Formula, Space group, Case, Method, Remark, Result
tungsten ditelluride, "R3m, rhombohedral", -, "AMSET without the carriers' screening of phonons (r²SCAN's bands fitted to HSE06's, with spin-orbit coupling)", -, "fraction of hole scattering due to polar phonons in the pure crystal at 900 K 56 %; AMSET peak σS² along the most favorable axis divided by σS² along the least favorable axis at equal p-type doping and 900 K 11.7; maximum p-type power factor along the best axis at 900 K from AMSET 77.6 μW/(cm K²); AMSET electrical conductivity at 900 K for a hole concentration of 10¹⁹ cm⁻³ 70 S/cm; μ_h (p = 10¹⁹ cm⁻³, 900 K, AMSET) 43 cm2/V·s"
Hf3Os, I-42m, -, r²SCAN, -, volume per atom 20 Å³/atom
La3GaOS5, "Pnma, orthorhombic", -, DD-r²SCANH with spin-orbit coupling, -, "smallest vertical gap relative to the band gap E_g, both from DD-r2SCANH 0.00 eV"
B20 RuGe, P213, (221) surface, r²SCAN+rVV10, may be polar, surface energy per unit area 2.2 J m⁻²
Bi12OsO20, "I23, cubic", -, r²SCAN, -, energy separation to the next conduction band at the CBM 0.18 eV; smallest separation ΔE_min to the next band for near-edge hole states 0.00 eV; minimum eigenvalue of the hole effective-mass tensor 5.55 m₀; hole effective mass in the heaviest direction 5.55 m₀; magnitude of the exchange splitting of the valence band edge 0.00 eV; energy separation between the highest and second-highest valence bands at the VBM k-point 0.09 eV
Si2Se, Ama2, -, r²SCAN, -, ε_elec from r2SCAN 12.08
CrVO4-type VPO4, Cmcm, -, Boltzmann equation in r²SCAN+U, -, "proportion of κ_lat due to intermode phonon tunnelling at 600 K (Boltzmann transport, r²SCAN+U) 4.67 %; mean relative phonon linewidth at 600 K (BTE, r2SCAN+U) 1.97 %"
Ti4TaOs, "C2/m, monoclinic", (20-1) surface plane, r²SCAN, -, surface energy per unit area 2.3 J m⁻²
La3Sc5O12, "Ia-3d, cubic", -, HSE06+D3, without LO-TO splitting, highest optical phonon frequency at Γ 743 1/cm
Cr2AlC MAX phase, P63/mmc, (10-12) surface, r²SCAN, -, electron work function 4.2 eV
Ti8C3N4, C2/m, -, "phonons alone in r²SCAN, at 300 K", -, "r2SCAN electron mean free path at 300 K, including any spin-orbit correction 8.6 nm; intrinsic (phonon-limited) resistivity ρ_e-ph at T = 300 K (r²SCAN plus SOC correction, if any) 22.05 μΩ·cm"
Sc2MgO, "R-3m, rhombohedral", -, "Meep, on r²SCAN+rVV10", -, contrast of the reticle's dense line/space pattern 95.2 %; mask's best-focus shift between two pitches 18.7 nm
ordered Sr0.2Ca0.8O, "C2/m, monoclinic", -, r²SCAN, -, enthalpy of formation -3.1 eV/atom
Zr2CuSi4, "Cmcm, orthorhombic", -, anisotropic Eliashberg theory in r²SCAN, -, Tc within anisotropic Migdal-Eliashberg theory at the r2SCAN level 0.0 K
Zr2Ni, "I4/mmm, tetragonal", (001) surface plane, r²SCAN, -, surface energy per unit area 1.7 J m⁻²
KZnAs, "P63/mmc, hexagonal", -, r²SCAN, -, bulk elastic modulus 36 GPa